With RPBE//rev-vdW-DF2, we obtain for breakdown of CH3C(C)C(CC)CHCHCC already adsorbed on ruthenium (0001) into CCCHCHCCC* and CH3CC* an energy barrier for the surface reaction from the adsorbed initial state of 0.87 eV.
With optB88-vdW//rev-vdW-DF2, we obtain for the SiClCH3* → SiCH3* + Cl* step on the Si-terminated IrSi(011) slab (axes b < a < c) (remark: the same calculation in rev-vdW-DF2 missed its lab check) an energy barrier for the surface reaction from the adsorbed initial state of 0.32 eV.
Calculations on the dissociation of adsorbed CNH to adsorbed NH and C on the Rh(111) surface with atomic carbon preadsorbed at a coverage of 4.0 nm⁻² (slab cell with a surface area of 1.01 nm²) with r²SCAN+rVV10//rev-vdW-DF2 (remark: the same calculation in rev-vdW-DF2 missed its lab check on clean surfaces' barriers; the barrier may be too high, as the path starts above the reactants' lowest state; the layer rearranges into a higher form than its reference, and a lower one may exist; the slab's lower magnetic state isn't used) yield an energy barrier for the surface reaction from the adsorbed initial state of 1.88 eV and a ΔEa,app (covered − clean), with gas-phase reference states of 0.86 eV.
Calculations on hydrogen transfer from CH3CHNCH3* to the Sc/Si-terminated ScSi(010) surface (c < a < b axis convention) to give CH3CNCH3* and H* with rev-vdW-DF2 (remark: this method missed its lab check; the program warned about an electronic state) yield an energy barrier for the surface reaction from the adsorbed initial state of 0.64 eV and a TS energy vs. gas-phase reactant of -0.92 eV.
Calculations on the reaction Co(CH2CHCH2)* → Co* + CH2CHCH2* on Co/Si-terminated CoSi(100) precovered with 15.4 Si per nm² (slab cell with a surface area of 1.17 nm²) with r²SCAN+rVV10//rev-vdW-DF2 (remark: the same calculation in rev-vdW-DF2 missed its lab check on clean surfaces' barriers; the surface itself rearranges; the layer rearranges into a higher form than its reference, and a lower one may exist; the energy of spin polarization is rev-vdW-DF2's; the slab's lower magnetic state isn't used) yield an energy barrier for the surface reaction from the adsorbed initial state of 1.02 eV and a transition-state energy relative to the separately adsorbed products of 2.42 eV.
Calculations on the reaction Al(EtCp)Cl* → Al(EtCp)* + Cl* on Al/Ni-terminated NiAl(110) with r²SCAN+rVV10//rev-vdW-DF2 (remark: the same calculation in rev-vdW-DF2 missed its lab check) yield an energy barrier for the surface reaction from the adsorbed initial state of 0.08 eV.
With RPBE//rev-vdW-DF2, we obtain for the reaction Mo(NH)Br4* → Mo(NH)Br3* + Br* on Mo/N-terminated β-Mo2N(001) an energy barrier for the surface reaction from the adsorbed initial state of 0.25 eV.
Calculations on breakdown of CH3NH already adsorbed on iridium (111) into CH3* and NH* with optB88-vdW//rev-vdW-DF2 (remark: the same calculation in rev-vdW-DF2 missed its lab check) yield an energy barrier for the surface reaction from the adsorbed initial state of 1.72 eV.
With RPBE//rev-vdW-DF2, we obtain for the reaction CH3CN* → CH2CN* + H* on Mo(110) an energy barrier for the surface reaction from the adsorbed initial state of 1.05 eV and a TS energy vs. gas-phase reactant of -1.20 eV.
With r²SCAN+rVV10//rev-vdW-DF2, we obtain for CH3C(CH2)NCCH3(ads) → CH3C(CH)NCCH3(ads) + H(ads) on Si-terminated CoSi2(111) (remark: the same calculation in rev-vdW-DF2 missed its lab check) an energy barrier for the surface reaction from the adsorbed initial state of 0.29 eV.
Calculations on MoF5(ads) → MoF4(ads) + F(ads) on hexagonal MoSi2(10-11) (Si termination) with RPBE//rev-vdW-DF2 (remark: the surface itself rearranges; it probably has a faster way to split; further bonds break past the saddle) yield an energy barrier for the surface reaction from the adsorbed initial state of 0.10 eV and a TS energy vs. gas-phase reactant of -0.84 eV.
With optB88-vdW//rev-vdW-DF2, we obtain for SiClI3(ads) → SiClI2(ads) + I(ads) on Si-terminated TaSi2(10-12) (remark: the same calculation in rev-vdW-DF2 missed its lab check) an energy barrier for the surface reaction from the adsorbed initial state of 0.09 eV and a TS energy vs. gas-phase reactant of -0.69 eV.
With optB88-vdW//rev-vdW-DF2, we obtain for the reaction Ti(CH3CH(CH3)O)2(NH2)* → Ti(CH3CH(CH3)O)(NH2)* + CH3CH(CH3)O* on N/Ti-terminated TiN(100) (remark: the same calculation in rev-vdW-DF2 missed its lab check) an energy barrier for the surface reaction from the adsorbed initial state of 1.41 eV.
With rev-vdW-DF2, we obtain for the formation of Al(CH3CH(CH2)CH3)(Me-amd)* and CH3CH(CH2)CH3* from the surface-bound amidinate complex Al(CH3CH(CH2)CH3)2(Me-amd) on the Al/Co-terminated (110) facet of CoAl (Me-amd: N,N'-dimethylacetamidinate) (remark: this method missed its lab check; the program warned about an electronic state; the saddle has no imaginary mode on a rigid slab) an energy barrier for the surface reaction from the adsorbed initial state of 0.39 eV.
With rev-vdW-DF2, we obtain for breakdown of SiH3SiH2 already adsorbed on nickel (111) into SiH3* and SiH2* (remark: this method missed its lab check; the path may rise further; a lower path, on which other bonds change too, may exist; only an estimate, as no saddle converged; further bonds break past the saddle) an energy barrier for the surface reaction from the adsorbed initial state of 0.50 eV.
Calculations on the elementary step CH2N* → HCN* + H* at the Al/Sc-terminated (111) surface of Al3Sc with rev-vdW-DF2 (remark: this method missed its lab check) yield an energy barrier for the surface reaction from the adsorbed initial state of 1.00 eV.